Task: estimate the r²SCAN result for Sc2Co3Si in R-3m.
Answer: density 5.95 g/cm³, cohesive energy 4.98 eV/atom and states at Fermi level 0.536 per eV per atom

Q: What does r2SCAN+rVV10 give for KNa2CuO2 in I4mm?
A: The density is 3.03 g/cm³, the energy above competing phases is 6 meV/atom and the cohesive energy is 3.42 eV/atom.

Task: estimate the r2SCAN+rVV10 result for CrGeTe3 in R-3.
Answer: density 5.95 g/cm³ and cohesive energy 3.37 eV/atom
When CrGeTe3 (R-3) is measured, the density is 6.091 g/cm³ (trigonal, 293 K, calculated from X-ray cell).

Task: estimate the r2SCAN+U result for NiMn2Cl6 in P2/m.
Answer: density 3.15 g/cm³ and energy above competing phases 21 meV/atom

Task: estimate the HSE06 result for Sm2Be2SiO7 in P-421m.
Answer: density 5.79 g/cm³ and energy above competing phases -21 meV/atom

Q: What does r²SCAN give for Li7TbCd2 in P4/mmm?
A: The density is 3.38 g/cm³, the energy above competing phases is 26 meV/atom and the states at Fermi level is 0.51 per eV per atom.

Q: What does r²SCAN give for ZnVO3 in I4mm?
A: The density is 3.92 g/cm³ and the cohesive energy is 5.11 eV/atom.

Task: estimate the r2SCAN+rVV10 result for WOI3 in P42/mnm.
Answer: density 6.39 g/cm³, energy above competing phases -32 meV/atom and cohesive energy 3.89 eV/atom

Q: What does PBE give for KBaBi in P63/mmc?
A: The density is 5.12 g/cm³, the cohesive energy is 2.50 eV/atom and the states at Fermi level is 0.01 per eV per atom.

Q: What does r2SCAN+U give for PbMnF6 in R-3?
A: The density is 5.07 g/cm³ and the energy above competing phases is 154 meV/atom.

Task: estimate the PBE result for KCrI3 in Pnma.
Answer: density 4.35 g/cm³, energy above competing phases 91 meV/atom, cohesive energy 2.53 eV/atom and states at Fermi level 0.23 per eV per atom

Q: What does r²SCAN give for La2Pd2Cd in P4/mbm?
A: The density is 8.11 g/cm³ and the states at Fermi level is 0.606 per eV per atom.

Q: What does r2SCAN+U give for Mn2UO6 in P312?
A: The density is 6.82 g/cm³ and the energy above competing phases is 90 meV/atom.

Task: estimate the r²SCAN result for KReO4 in I41/a.
Answer: density 4.73 g/cm³, energy above competing phases -211 meV/atom and cohesive energy 5.35 eV/atom
As measured, it has a density of 4.68 g/cm³ (tetragonal).

Q: What does r²SCAN give for Ca3Tl in Fm-3m?
A: The density is 4.13 g/cm³, the energy above competing phases is 150 meV/atom, the cohesive energy is 2.29 eV/atom and the states at Fermi level is 0.79 per eV per atom.

Q: What does r²SCAN give for RbAuF6 in P42/mcm?
A: The density is 4.51 g/cm³ and the cohesive energy is 2.86 eV/atom.

Task: estimate the r²SCAN result for ordered HfSnSe2.5S0.5 in Pmn21.
Answer: density 6.13 g/cm³, energy above competing phases 17 meV/atom and cohesive energy 4.62 eV/atom

Q: What does r2SCAN+D4 give for Ge2O3Cl2 in R-3?
A: The density is 2.97 g/cm³.

Q: What does r²SCAN give for KSnO2F in P4/mmm?
A: The density is 5.04 g/cm³, the energy above competing phases is 173 meV/atom and the cohesive energy is 4.25 eV/atom.

Task: estimate the r2SCAN+rVV10 result for Cs5Te3 in I4/m.
Answer: density 4.56 g/cm³, energy above competing phases -13 meV/atom and cohesive energy 2.66 eV/atom

Task: estimate the r²SCAN result for RbClO4 in I41/amd.
Answer: density 3.13 g/cm³, energy above competing phases 27 meV/atom and cohesive energy 2.97 eV/atom
When RbClO4 (Pnma) is measured, the density is 3.01 g/cm³.

Task: estimate the r²SCAN result for HfSiO4 in I41/amd.
Answer: density 6.95 g/cm³ and cohesive energy 7.18 eV/atom
In the lab, it shows a density of 7 g/cm³ (tetragonal, 298 K).

Q: What does r²SCAN give for GdRe4GeSi in Amm2?
A: The density is 13.97 g/cm³, the energy above competing phases is -8 meV/atom, the cohesive energy is 6.50 eV/atom and the states at Fermi level is 0.61 per eV per atom.

Task: estimate the r²SCAN result for Rb2CoH5 in Fmm2.
Answer: density 2.60 g/cm³ and cohesive energy 2.28 eV/atom

Q: What does r²SCAN give for Zn2SnON2 in Cmc21?
A: The density is 6.29 g/cm³, the energy above competing phases is 8 meV/atom and the cohesive energy is 3.70 eV/atom.

Q: What does r²SCAN give for PuMnH8 in P4/nnc?
A: The density is 7.22 g/cm³, the energy above competing phases is 84 meV/atom and the cohesive energy is 2.68 eV/atom.

Q: What does r²SCAN give for HoNiSe in P63/mmc?
A: The density is 9.45 g/cm³, the energy above competing phases is 294 meV/atom and the states at Fermi level is 0.44 per eV per atom.

Task: estimate the PBE result for TlOF in P4/nmm.
Answer: density 8.90 g/cm³, energy above competing phases 57 meV/atom, cohesive energy 3.22 eV/atom and states at Fermi level 0.06 per eV per atom
As measured, TlOF (cubic, I213) has a density of 9.9 g/cm³.

Q: What does PBE give for Li2YGa in Pmma?
A: The density is 3.30 g/cm³, the energy above competing phases is 22 meV/atom, the cohesive energy is 2.82 eV/atom and the states at Fermi level is 0.56 per eV per atom.

Task: estimate the r2SCAN+rVV10 result for Zr2CCl2 in R-3m.
Answer: density 4.88 g/cm³, cohesive energy 6.20 eV/atom and states at Fermi level 0.152 per eV per atom

Task: estimate the r²SCAN result for YAg3O in P4/nmm.
Answer: density 7.81 g/cm³, energy above competing phases 47 meV/atom, cohesive energy 4.43 eV/atom and states at Fermi level 0.23 per eV per atom

Q: What does PBE give for CsTl4I5 in R-3m?
A: The density is 6.09 g/cm³, the energy above competing phases is 51 meV/atom and the cohesive energy is 2.34 eV/atom.